Computed values

- Ce1 Dy3 K3 Se8 (space group R-3m): r²SCAN+rVV10 (remark: 4f levels left out) E above hull 33 meV per atom, density ρ 5.02 g/cm3
- BaMgPdGa2 (space group Imm2): r2SCAN Ba 5p electron count per atom (filled states) 5.9, mean energy of the filled barium 5p states measured from the Fermi level -13.43 eV, Pd 4d electron count per atom (filled states) 9.5, mean energy of the filled palladium 4d states measured from the Fermi level -2.97 eV, Ga 4s electron count per atom (filled states) 1.4, mean energy of the filled gallium 4s states measured from the Fermi level -5.99 eV
- Y4Mg3 (space group P6/mmm): r2SCAN intensity reflection coefficient at 450 nm 61 %, intensity reflection coefficient at 550 nm 65 %, intensity reflection coefficient at 633 nm 61 %, intensity reflection coefficient at 650 nm 61 %
- Fe3Ni2 (space group P4/mmm): r2SCAN hyperbolic spectral bandwidth Δ(ħω) 0.00 eV, average imaginary part of the interband relative permittivity (800–2500 nm) 17